{"compound": "Ti2Ir2Co2ZnGa", "space_group": "P-4m2", "system": "Li_Zn, 1 in 4", "method": "r2SCAN+rVV10", "remark": "doubtful: it includes the strain energy of another functional's geometry", "substitution energy [eV]": 0.70}
{"compound": "Ag-Al compound Ag5Al", "space_group": "P-62m", "system": "(10-10) surface plane, 4.3 Å film", "method": "r²SCAN", "specific surface energy [J/m^2]": 1.07}
{"compound": "Ba-Sr-Mg compound Ba2SrMg", "space_group": "P4/mmm", "method": "HSE", "remark": "doubtful: it includes the strain energy of another functional's geometry", "formation energy [eV atom⁻¹]": -0.04}
{"compound": "La4GeSb", "system": "(001)-oriented film, about 9 Å thick (on the ordered crystal's own axes)", "method": "DFT-LDA", "workfunction [eV]": 3.82}
{"compound": "YCuP (yttrium copper phosphide)", "system": "(11-20)-oriented film, about 8 Å thick (on the ordered crystal's own axes), with Au for the outermost Cu", "method": "HSE", "calculated VBM–CBM gap [eV]": 0.00}
{"compound": "CoCu2", "space_group": "P-6m2", "system": "(11-20) surface, 7.4 Å film", "method": "r²SCAN", "remark": "doubtful", "degree of spin polarisation around EF [%]": -26.43}
{"compound": "Nb2Pt3S6Se4", "space_group": "P3m1", "system": "Pt_S (q = 0) (site 3 of 6), 45-atom cell, from the pure elements", "method": "vdW-DF3-opt2", "remark": "doubtful: it includes the strain energy of another functional's geometry", "defect formation energy [eV]": 1.08}
{"compound": "ZrPdNiSn", "space_group": "F-43m", "system": "(110) surface, 4.5 Å film", "method": "vdW-DF3-opt2", "near-Fermi-level density of states (DOS, window half-width ≈ 0.2 eV) [states/eV per atom]": 0.870}